Computed values

- tetragonal CdSnAs₂ (110)/tetragonal AlInAs₂ (100) [zincblende (110)] heterostructure: HSE06 (remark: not checked against measurements) VBO (CdSnAs₂ − AlInAs₂) 0.24 eV, CBO (CdSnAs₂ − AlInAs₂) -0.99 eV
- tetragonal ZnSb₂O₆ (100)/cubic CsH (100) heterostructure: r2SCAN+rVV10 with HSE06 band edges VBO (ZnSb₂O₆ − CsH) -3.44 eV, CBO (ZnSb₂O₆ − CsH) -3.85 eV
- P-4m2 Ga2AsP(100) [zincblende (110)] on P-4m2 InGaP2(100) [zincblende (110)]: r2SCAN+rVV10 with dielectric-dependent hybrid r2SCAN band edges (remark: not checked against measurements) VBO (Ga₂AsP − InGaP₂) 0.17 eV, CBO (Ga₂AsP − InGaP₂) 0.12 eV
- tetragonal OsAl₂ (001)/cubic ZnS (110) heterostructure: r2SCAN+rVV10 with HSE06 band edges VBO (OsAl₂ − ZnS) 1.36 eV, CBO (OsAl₂ − ZnS) -1.01 eV
- cubic SrTiO₃ (100)/cubic GaSb (100) heterostructure: r2SCAN+rVV10 with HSE06 band edges VBO (SrTiO₃ − GaSb) -3.43 eV, CBO (SrTiO₃ − GaSb) -0.71 eV
- trigonal SrZn₂P₂ (101̄1)/hexagonal GaN (101̄0) heterostructure: r2SCAN+rVV10 with HSE06 band edges VBO (SrZn₂P₂ − GaN) 1.66 eV, CBO (SrZn₂P₂ − GaN) -0.10 eV
- Pmn21 Cu2HgSiSe4(010) on I-42d CuGaSe2(101): r2SCAN+rVV10 with HSE06 band edges VBO (Cu₂HgSiSe₄ − CuGaSe₂) -0.40 eV, CBO (Cu₂HgSiSe₄ − CuGaSe₂) -0.72 eV
- rhombohedral RbDyO₂ (101̄4)/cubic CdSe (110) heterostructure: r2SCAN+rVV10 with HSE06 band edges (remark: 4f levels left out) VBO (RbDyO₂ − CdSe) -0.85 eV, CBO (RbDyO₂ − CdSe) 2.79 eV